First-principles data

At the PBEsol level, Sc3TiNiPd3 (space group C2/c) shows a volume of 16 Å³ per atom. At the PET-OMat-S (machine-learned potential) level, tantalum nitride (Ta4N3) (space group Fmmm) shows a volume of 12 Å³ per atom.